{"formula": "Cs₂CaCd₂O₄", "sg": "C2/m", "case": "oxygen-site nitrogen (6-fold site), 1/12 substitution", "xc": "r²SCAN+D3(BJ)", "net spin magnetic moment per cell [μB]": 1, "largest local magnetic moment (spin contribution) [μB]": 0.763}
{"formula": "Ni₃ZnC", "sg": "Pm3̄m", "case": "zinc-site gallium, 1/8 substitution", "xc": "DFT (LDA)", "remark": "doubtful: it includes the strain energy of another functional's geometry", "substitutional energy [eV]": -0.38}
{"formula": "LaPdCuZn", "sg": "R3m", "case": "neutral Cu-on-Pd antisite, 32-atom cell", "xc": "DFT-r2SCAN", "avg. 1NN radial relaxation around the defect (+ outward, − inward) [Å]": -0.020, "maximum displacement of a host atom from its unrelaxed position [Å]": 0.065}
{"formula": "MoRu₄Al₃", "sg": "P4/mmm", "case": "neutral aluminum monovacancy (site 1 of 3), pure-element reservoirs, 32-atom supercell", "xc": "DFT-PBEsol", "defect formation energy [eV]": 4.16}
{"formula": "AgBO₂ (silver metaborate)", "sg": "I4̄2d", "xc": "DFT-HSE06", "calculated minimum direct band gap [eV]": 3.332}
{"formula": "Eu (europium)", "sg": "P6₃/mmc", "xc": "DFT-HSE06", "magnetization M [μ_B/atom]": 7.83}
{"formula": "Pt₃PdSe₈", "sg": "R3̄m", "case": "ultrathin sheet, number of layers: 1", "xc": "r²SCAN+D3(BJ)", "EA [eV]": 4.83}
{"formula": "MoSi2-type Au2Al", "sg": "I4/mmm", "case": "(101) surface, 6.2 Å film", "xc": "MS0", "average DOS within approximately ±0.2 eV of the Fermi level [states/eV per atom]": 0.353}
{"formula": "Hf5Zr2C7", "sg": "I4/mmm", "case": "N substituting for C (next to 2 Hf and 4 Zr), 14.3% N", "xc": "DFT-r2SCAN", "average DOS within approximately ±0.4 eV of the Fermi level [states/eV per atom]": 0.132}
{"formula": "Mg4STe3", "sg": "Pmn21", "case": "Au substituting for Mg (site 3 of 3), 1 in 16", "xc": "DFT-PBEsol", "net spin magnetic moment per cell [μB]": 1, "largest local magnetic moment (spin contribution) [μB]": 0.194}
{"formula": "Zr₆AlAs₂", "case": "(101̄0) slab, thickness ≈ 13 Å, indices referred to the ordered cell", "xc": "DFT-PBEsol", "lattice parameter a [Å]": 3.834, "lattice constant b [Å]": 7.319, "average nearest-neighbor distance [Å]": 2.752, "thickness excluding van der Waals radii [Å]": 10.95}
{"formula": "MgIn₂Ga₂", "sg": "P4/mbm", "case": "indium-site mercury, 1/12 substitution", "xc": "DFT-r2SCAN", "average DOS within approximately ±0.4 eV of the Fermi level [states/eV per atom]": 0.419}
{"formula": "Ba₂ZrTaO₆", "sg": "Fm3̄m", "xc": "DFT (LDA)", "mean atomic volume [Å³ per atom]": 13.7}
{"formula": "MgHgTe₂", "sg": "Pmn2₁", "case": "(100) face, 4.6 Å slab", "xc": "SCAN+rVV10", "EA [eV]": 3.51}
{"formula": "Ca₃RhCu", "sg": "Pmmn", "case": "(001) face, 19.4 Å slab", "xc": "r²SCAN+SOC", "remark": "doubtful", "average DOS within approximately ±0.2 eV of the Fermi level [states/eV per atom]": 0.441}
{"formula": "orthorhombic platinum monogermanide", "case": "(110) face, 9.4 Å slab", "xc": "HSE03", "average DOS within approximately ±0.2 eV of the Fermi level [states/eV per atom]": 0.350}
{"formula": "Ta₃MnRu₂", "case": "(110) slab, roughly 9 Å in thickness, outermost Mn sites occupied by Fe", "xc": "DFT-r2SCAN", "vacuum work function [eV]": 4.64}
{"formula": "Pt₉AgCu₂", "sg": "P4/mmm", "case": "silver-site indium, 1/4 substitution", "xc": "DFT-r2SCAN", "lattice parameter a [Å]": 3.906, "lattice parameter c [Å]": 11.70, "⟨dNN⟩ (dopant site, 12-fold coordination) [Å]": 2.811, "volume change per atom [%]": 0.325}
{"formula": "Ag₂CdI₄ (silver tetraiodocadmate)", "sg": "I4̄2m", "case": "(101) face, 22.7 Å slab", "xc": "DFT-PBEsol", "EA [eV]": 4.02}
{"formula": "MnCo₄Al₅", "sg": "P4/mmm", "case": "(110) face, 6.0 Å slab", "xc": "DFT-PBEsol", "vacuum work function [eV]": 4.87}
{"formula": "Cs₂PdS₂", "sg": "Cmc2₁", "case": "(100) face, 7.4 Å slab", "xc": "DFT-r2SCAN", "surface energy γ [J m-2]": 0.53}
{"formula": "SbSeCl", "sg": "R3̄m", "case": "ultrathin sheet, number of layers: 1", "xc": "HSE12+SOC", "calculated minimum direct band gap [eV]": 2.420, "mh* (harmonic average over directions) [m0]": 0.873}
{"formula": "FeCo₅", "sg": "P6̄2m", "case": "(101̄0) face, 14.8 Å slab", "xc": "DFT (LDA)", "average DOS within approximately ±0.2 eV of the Fermi level [states/eV per atom]": 1.139, "spin polarisation in the vicinity of the Fermi level [%]": -43.45, "largest local magnetic moment (spin contribution) [μB]": 2.468}
{"formula": "Y₅Ir₄Ni", "sg": "P4/mmm", "case": "(110) face, 9.4 Å slab", "xc": "DFT-PBEsol", "surface energy γ [J m-2]": 1.41}